First-principles data

formula & space group & system & functional & remark & calculated E$_{gap}$ [eV] & observed \\
\hline
ordered CdSn$_{0.5}$Ge$_{0.5}$P$_{2}$ & No. 82 & - & DD-RSH-CAM+SOC & - & 1.3 & - \\
MoVS$_{2}$Se$_{2}$ & No. 156 & at 3 GPa & HSE12s & - & 0.0 & - \\
SrZnInGa$_{2}$ & No. 5 & - & HSE06 hybrid DFT & - & 0.0 & - \\
Ba$_{4}$Ca$_{3}$ScSb$_{4}$ & No. 121 & - & HSE06 hybrid DFT & - & 0.0 & - \\
Cd2Zn4SOTe4 & C2 & - & r2SCAN meta-GGA & - & 0.5 & - \\
Mg2Pb2SnS5 & R3m & at 1 GPa & optB86b-vdW & - & 0.3 & - \\
ordered HfSSe$_{0.5}$Te$_{0.5}$ & No. 156 & - & BEEF-vdW & - & 0.0 & - \\
HgPO2I & P21/m & - & r2SCAN+rVV10 & - & 1.5 & - \\
312 MAX phase Ti$_{3}$C$_{2}$Ge & - & +1.6% biaxial strain in the (0001) plane, other dimensions held & optB88-vdW & - & 0.0 & unstrained Ti3C2Ge (MAX phase, P63/mmc): band gap 0 eV (a metal, no gap) \\
GaAl3As3Sb & Pmm2 & - & MS1 & doubtful: the cell isn't fully relaxed & 1.3 & - \\
Na2Mg2SbAs & P4mm & 1 + 1 superlattice & evGW0@r2SCAN & - & 1.8 & - \\
Cs$_{2}$CaI$_{4}$ & No. 139 & - & HSE06 hybrid DFT & - & 4.8 & - \\
ZnMoO$_{4}$ & No. 88 & at 4 GPa & PBEsol+U & - & 1.9 & ZnMoO4 (wolframite, P2/c) at ambient pressure: band gap 3.22 eV \\
CdGa$_{4}$P$_{4}$Se & No. 160 & - & HISS & - & 2.5 & - \\
TaZr2Te6 & P-3m1 & - & HSE06+D3(BJ) & - & 0.0 & - \\
MnFeZn$_{4}$ & No. 123 & +1.6% uniaxial strain along [100] & r2SCAN meta-GGA & - & 0.0 & - \\